Calculated properties

Crystal, System, Method, Remark, "E_t − E_v (+1/0), Si₀.₇₅Ge₀.₂₅ [eV]"
N on Si's site near the interface of SiO2 on Si0.75Ge0.25(001) strained to Si, "in the Si₀.₇₅Ge₀.₂₅, 8.1 Å away from interface 1", DFT (r2SCAN), one site in one model; one charge is only metastable; the same calculation in HSE06 missed its lab check, -0.14